Simulation summary

Formula, Symmetry, System, Method, Energy relative to the R-3m (form 1) phase [meV atom⁻¹]
rhombohedral graphite (C), R-3m, started as R-3m (form 2), DFT-LDA, -4.36